Compound	Functional	Remark	Distance from the Pb atom to its nearest neighbour, S (charge +1) [Å]	Bader charge of the Pb atom (charge +1) [e]	Distance from the Pb atom to its nearest neighbour, S (charge 0) [Å]	Bader charge of the Pb atom (charge 0) [e]	Net spin moment (charge -1) [μB]	Distance from the Pb atom to its nearest neighbour, S (charge -1) [Å]
Pb_Mo in free-standing monolayer 2H-MoS2	HSE06	the same atoms are lower as another defect; such sites, shapes and spins missed their lab check	2.61	1.22	2.59	1.21	1	2.57